First-principles data

Formula	Case	Method	Remark	Size of the quadrupole coupling C_Q of ²H (mean over 24 sites) [MHz]	Size of the quadrupole coupling C_Q of ²H (lowest of 24 sites) [MHz]	Size of the quadrupole coupling C_Q of ²H (highest of 24 sites) [MHz]	Scatter (1σ) of the size of the quadrupole coupling C_Q of ²H (over 24 sites) [MHz]	Size of the quadrupole coupling C_Q of ²H (mean over the 5 sites where it's bonded to 1 Ga and 1 Zn) [MHz]	Size of the quadrupole coupling C_Q of ²H (mean over the 6 sites where it's bonded to 1 In and 1 Zn) [MHz]
amorphous oxide with a metal composition of In:Ga:Zn = 1:1:2	H on metal at an O vacancy holding one H (charge +1)	HSE06 on r²SCAN geometries	such values missed their lab check, which had only other elements; a learned potential made the glass; some sites include a lasting rearrangement of the glass	0.057	0.034	0.085	0.014	0.069	0.045